At the r2SCAN+rVV10 level, tetrakis(dimethylamido)hafnium adsorbed on a full inhibitor layer of methanesulfonic acid (bound by MeSO3H + OH* → CH3SO3* + H2O; 3.4 per nm²) on amorphous SiO2 film surface with an areal OH density of 4.1/nm² (1.45 nm² cell) (remark: not checked against measurements; one patch of a glass that a learned potential made; the adsorbed precursor has a lower state, perhaps behind a barrier; the slab has a lower form) shows an energy change on adsorption of the intact molecule (negative if bound) of -0.90 eV.